DFT results

Within r2SCAN+U, Mo5Re3O24 [P1] is found to have a bulk modulus of 44 GPa.